Computed values

Q: What does r²SCAN give for the 12 non-hydroxyl O atoms (those within 4 Å of the defect) at interstitial H (charge -1; as a hydroxyl; nearest metals Zn at 2.6 Å, In at 2.6 Å, In at 2.7 Å, Ga at 3.0 Å and In at 3.4 Å) in amorphous InGaZnO4 (cooled at 270 K/ps) (remark: not checked against measurements; a learned potential made the glass; metals trap two of the electrons, and in HSE06 such forms are almost never as stable as charge +1; without the cell's charged background, about 0.2 eV higher per unit of positive charge)?
A: The mean initial-state O 1s binding-energy shift (relative to the same atoms without the defect) is -0.04 eV.